r2SCAN on rescaled RPBE geometries predicts that F trapped at a vacancy in Co [P63/mmc] (ferromagnetic phase exposed to F2 at 1 bar, equilibrated vacancy population, in the absence of compound formation) (remark: not checked against measurements; this functional tends to overestimate metals' moments) has a log10 of the solubility in F atoms per host atom (100 °C) of -3.8, a log10 of the solubility in F atoms per host atom (400 °C) of -3.5 and a log10 of the solubility in F atoms per host atom (800 °C) of -3.3.
PBEsol on rescaled r2SCAN geometries predicts that a F interstitial in TiB2 [P6/mmm] (HF/H2 atmosphere at 1 bar per gas, in the absence of compound formation) (remark: not checked against measurements) has a log10 of the solubility in F atoms per host atom (100 °C) of -94.1, a log10 of the solubility in F atoms per host atom (400 °C) of -54.4 and a log10 of the solubility in F atoms per host atom (800 °C) of -35.9.